First-principles data

1. fcc La(110) slab (Fm-3m), another termination: DFT (r2SCAN) surface energy 0.81 J/m2
2. Al7C3N3 (P63mc), neutral Al vacancy, Al-rich: DFT (r2SCAN) defect formation energy 0.53 eV
3. cubic TiRh2Cu(331) slab (Fm-3m): r2SCAN+rVV10 surface energy 2.61 J/m2
4. orthorhombic Cs2AgNbTe4 (Fddd): r2SCAN+rVV10 net moment 0.00 μB/atom
5. orthorhombic Fe5Co6Al(101) slab (Immm): RPBE work function 4.23 eV
6. tetragonal La4Bi2Te (I-42d): r2SCAN+rVV10 shear modulus 28 GPa, Young's modulus 72 GPa
7. monoclinic BiIn7Si8O28 (C2): r2SCANh net moment 0.00 μB/atom
8. Sc3InS6 (C2/c): hybrid DFT (HSE06) calculated least direct gap 2.33 eV, calculated band gap with spin-orbit coupling 2.18 eV
9. Y2NiAl4Si2 (I4/mmm): DFT (r2SCAN) energy of formation -0.65 eV/atom
10. rhombohedral NaLuO2 (R-3m): r2SCAN+rVV10 shear modulus 69 GPa, Young's modulus 169 GPa
11. Sm3BiO6 (R-3): hybrid DFT (HSE06) (remark: 4f levels left out) calculated band gap 3.82 eV
12. Zr6Ir7Ga16 (Fm-3m): DFT (r2SCAN) net moment 0.00 μB/atom
13. monoclinic MnWO4(010) slab (P2/c), on: cation, u: Mn 4: r2SCAN+U with 4 eV on Mn adsorption energy of CO on a metal or metalloid ion -0.33 eV, adsorption energy of H2O on a metal or metalloid ion -0.83 eV, adsorption energy of CO on a metal or metalloid ion less that of H2O 0.50 eV
14. monoclinic Sr2P2Se6 (P21/c): an estimate of Ce³⁺'s light (r2SCAN+U ΔSCF and a learned potential's force constants, scaled to measurement) estimated energy of Ce³⁺'s 5d-4f emission 2.63 eV
15. orthorhombic HfZrAs (Pnnm): DFT (r2SCAN) surface energy of the lowest termination of the easiest face 1.42 J/m², work function of the lowest termination of the easiest face 3.97 eV
16. V2GeN (P63/mmc): DFT (PBEsol) bulk modulus 210 GPa
17. BiSc6S4 (Cmcm): DFT (r2SCAN) density 4.65 g/cm³, energy above competing phases 17 meV/atom, cohesive energy 5.19 eV/atom, states at Fermi level 0.52 per eV per atom
18. orthorhombic Sr23Hf4SnO32 (Cmmm): DFT (r2SCAN) volume 17.3 Å³/atom
19. tetragonal LaRhGe3(101) slab (I4mm): DFT (r2SCAN) surface energy 1.21 J/m2
20. tetragonal Ni4Cu4Zn (I4/mmm): DFT (r2SCAN) density 9.23 g/cm³, energy above competing phases 38 meV/atom, cohesive energy 3.97 eV/atom, states at Fermi level 0.54 per eV per atom
21. rhombohedral CsMg4P3 (R-3m): r2SCAN+rVV10 bulk modulus 45 GPa
22. cubic Fe5Co3(211) slab (Im-3m): DFT (r2SCAN) surface energy 2.91 J/m2
23. NaTl-type LiIn(110) slab: DFT (PBEsol) surface energy 0.57 J/m2
24. monoclinic VP4 (C2/c): DFT (r2SCAN) volume 16.6 Å³/atom
25. orthorhombic Ba3Au4Ga4(107) slab (Immm): DFT (r2SCAN) work function 3.14 eV
26. hexagonal Ca5Ru19P12 (P-62m): DFT (r2SCAN) (remark: the magnetic order is undecided) net moment 0.01 μB/atom
27. orthorhombic TaCoSi (Pnma): DFT (r2SCAN) density 11.40 g/cm³, energy above competing phases -119 meV/atom, cohesive energy 6.43 eV/atom, states at Fermi level 0.22 per eV per atom
28. Heusler ScNi2Sn: DFT (r2SCAN) shear modulus 59 GPa, Young's modulus 155 GPa
29. BiCuP2S6 (R-3), (0001) surface: the study of adsorption in HSE06 (starting from r2SCAN+rVV10's structures) adsorption energy of H by HSE06 1.27 eV
30. tetragonal NaMnGe (P4/nmm): DFT (r2SCAN) volume 21.7 Å³/atom
31. cubic Zr6Ni23 (Fm-3m): r2SCAN+rVV10 bulk modulus 196 GPa
32. monoclinic InSb3Te6 (P21/m): r2SCAN+rVV10 shear modulus 8 GPa, Young's modulus 21 GPa